BEEF-vdW predicts that Cr3W3B8 (space group P-1) (remark: doubtful: it includes the strain energy of another functional's geometry) has an energy of mixing from Cr3B4 and W3B4 in the Immm structure of 3.678 meV/atom.

PET-MAD-S 1.6+D3(BJ) (machine-learned potential) gives an InAlSbAs(11-20) slab (space group P3m1) (film 13.0 angstroms in thickness) a surface energy of 0.66 J/m2.

DFT-LDA gives an ordered Sn0.25Si0.25Ge0.5(110) slab (space group Imm2) (H-capped slab of thickness 11.8 Å) an electron affinity of 3.75 eV.

optB88-vdW predicts that a PdAu(100) slab (space group Pmma) (film 11.7 angstroms in thickness) has a density of states within about 0.2 eV of the Fermi level of 0.854 states/eV per atom.

HSE03 gives Mg3Y3AgCuZn (space group P3) a density of states within about 0.4 eV of the Fermi level of 0.733 states/eV per atom.

HSEsol gives neutral germanium on the scandium site in La2Sc2Ge2N (space group I4/mmm) (35-atom supercell) a density of states within about 0.4 eV of the Fermi level of 0.433 states/eV per atom.

r²SCAN predicts that a (100)-oriented film of TiAu (approximately 14 Å thick, with Pt on the outermost Au sites) (remark: doubtful) has a net magnetic moment of 0.53 μB/atom.

GGA-PBEsol gives Al5AsTeSe3 (space group Imm2) a transverse speed of sound in a polycrystal of 2.497 km/s and an elastic Debye temperature of 305.6 K.

PBEsol+U gives cobalt on the gallium site (4-fold site) in Ca2Ga2O5 (space group Ima2) (doped with 25% cobalt) a net spin moment of the cell of 4 μB and a largest spin moment on one atom of 2.968 μB.

r²SCAN gives a MoCu(110) slab (space group P4/mmm) (film 9.1 angstroms in thickness) a work function of 4.29 eV.

PET-OMat-S (machine-learned potential) predicts that a neutral carbon vacancy defect in LaAl2C2 (space group P-3m1) (30-atom supercell, referenced to the pure elements) has a formation energy of 1.56 eV.

PET-OMat-S (machine-learned potential) predicts that Co substituting for Si (site 2 of 7) in Ge7Si7C2 (space group P1) (1 in 14) has a substitution energy of 0.83 eV.